Simulation summary

bcc antimony; DFT (LDA); N(E) within ~0.4 eV of E$_F$ 0.635 states/eV per atom
W3AlC2 (P63/mmc), +1.5% biaxial strain in the (0001) plane; DFT-PBE; N(E) within ~0.4 eV of E$_F$ 0.601 states/eV per atom
Pt$_5$CoAl$_6$ (#65); DFT-PBEsol; N(E) within ~0.4 eV of E$_F$ 0.427 states/eV per atom; spin polarisation in the vicinity of the Fermi level -9.20 %; largest on-site spin moment 0.708 μ_B
ZrWSn2Se4S4 (C2/m), +1.5% biaxial strain in the (100) plane; MS2 (remark: doubtful: the average over energy may be far from the value at the Fermi level itself, and can even change the other way); N(E) within ~0.4 eV of E$_F$ 0.421 states/eV per atom